Calculated properties

m-HfO2, Nb_Hf–V_O center, charge -3, spin 1, on the O site with 3 Hf at a mean 2.08 Å, about C1 symmetry, nucleus: Hf with 6 O at 2.11 to 2.46 Å and 1 Nb at 2.78 Å, 2.78 Å from the atom with the most spin
functional: PBEsol on HSE06 geometries
remark: the ground state is unsure
local spin population from Voronoi analysis: 0.111 electrons